- tetragonal Zn4OTeS2 (P-42m): MS2 (remark: doubtful: it includes the strain energy of another functional's geometry) mixing energy relative to Zn4OS3 and Zn4OTe3 in the P-43m structure 47.57 meV atom⁻¹